Task: estimate the DFT-r2SCAN result for ordered Mo0.5W0.5Ge2 in No. 65 (1 + 1 superlattice).
Answer: average distance from Mo to its 10 nearest neighbors 2.711 Å